First-principles data

Q: What does r2SCAN give for the (1 1 0) facet of orthorhombic intermetallic LiMgPd (space group #65) (remark: perhaps lowered by a distortion)?
A: The E$_{surf}$ is 0.8 J m-2.

Task: estimate the r2SCAN+rVV10 result for the (0 1 0) facet of α-NaN$_{3}$.
Answer: E$_{surf}$ 0.3 J m-2

Task: estimate the r2SCAN+rVV10 result for the (20$\bar{2}$1) facet of hexagonal intermetallic BaAu$_{2}$ (space group #191).
Answer: E$_{surf}$ 0.8 J m-2

Q: What does r2SCAN give for the (2 1 1) facet of cubic copper aluminum arsenide (CuAl$_{7}$As$_{8}$) (space group #216)?
A: The E$_{surf}$ is 0.9 J m-2.

Task: estimate the r2SCAN result for the (0 0 1) facet of tetragonal ordered IrIn$_{0.2}$Ga$_{0.8}$ (space group #123) (another cut).
Answer: E$_{surf}$ 1.9 J m-2

Q: What does r2SCAN+rVV10 give for the (1 0 1) facet of monoclinic Ba(OH)$_{2}$ (space group #5)?
A: The E$_{surf}$ is 0.2 J m-2.

Q: What does r2SCAN give for the (11$\bar{2}$2) facet of hexagonal intermetallic Lu$_{5}$Ir$_{3}$ (space group #193)?
A: The E$_{surf}$ is 1.2 J m-2.

Q: What does PBE give for the (101) surface of potarite (PdHg) (space group P4/mmm)?
A: The E$_{surf}$ is 0.7 J m-2.

Q: What does r2SCAN+rVV10 give for the (1 0 1) facet of tetragonal nickel rhodium phosphide (NiRhP) (space group #129) (no spin)?
A: The E$_{surf}$ is 2.2 J m-2.

Q: What does PBE give for the (0 0 1) facet of CsCl-type PdBe?
A: The E$_{surf}$ is 1.8 J m-2.

Q: What does r2SCAN+rVV10 give for the (1 1 $\bar{1}$) facet of monoclinic potassium cadmium oxide (K$_{2}$Cd$_{2}$O$_{3}$) (space group #14)?
A: The E$_{surf}$ is 0.7 J m-2.

Q: What does r2SCAN+rVV10 give for the (0 0 1) facet of tetragonal potassium beryllium phosphide (KBeP) (space group #129)?
A: The E$_{surf}$ is 0.2 J m-2.

Task: estimate the r2SCAN result for the (0001) facet of hexagonal intermetallic BaLa$_{2}$Cu$_{6}$ (space group #191).
Answer: E$_{surf}$ 0.8 J m-2

Task: estimate the r2SCAN+rVV10 result for the (0001) facet of rhombohedral thallium scandium indium sulfide (TlSc$_{2}$InS$_{4}$) (space group #166) (another cut) (remark: may be polar).
Answer: E$_{surf}$ 0.7 J m-2

Task: estimate the r2SCAN result for the (0 0 1) facet of tetragonal strontium rhodium phosphide (SrRh$_{2}$P$_{2}$) (space group #139).
Answer: E$_{surf}$ 0.8 J m-2

Q: What does r2SCAN give for the (2 0 1) facet of tetragonal PaON (space group #129)?
A: The E$_{surf}$ is 1.3 J m-2.